[r²SCAN+rVV10] In2GeS5 in Imm2: density = 3.92 g/cm³, energy above competing phases = 68 meV/atom, cohesive energy = 3.66 eV/atom
[r²SCAN] LiIn2Si2N5 in P21: density = 5.19 g/cm³, cohesive energy = 4.78 eV/atom
[r²SCAN+U+rVV10] manganese trifluoride (MnF3) in C2/c: density = 3.87 g/cm³, energy above competing phases = -87 meV/atom; vs observed: density = 3.701 g/cm³ (monoclinic, VF3 type, powder, 291 K, X-ray diffraction)
[r²SCAN] SrTiNb2N5 in Cmcm: density = 6.08 g/cm³, energy above competing phases = 5 meV/atom, cohesive energy = 6.16 eV/atom, states at Fermi level = 0.25 per eV per atom
[r²SCAN+rVV10] C in Fd-3m: density = 3.54 g/cm³, cohesive energy = 7.64 eV/atom; vs observed: density = 3.52 g/cm³ (diamond, natural), cohesive energy = 711 kJ/mol (diamond, 0 K)
[r²SCAN] Ra2SiO4 in C2/c: density = 7.07 g/cm³, energy above competing phases = 78 meV/atom, cohesive energy = 5.79 eV/atom
[r²SCAN] SrW5Si3 in Pmma, spin polarisation off: density = 11.28 g/cm³, cohesive energy = 6.36 eV/atom, states at Fermi level = 0.28 per eV per atom
[r²SCAN] Sr2AlIrS5 in Pnma: density = 4.66 g/cm³, energy above competing phases = 34 meV/atom, cohesive energy = 4.82 eV/atom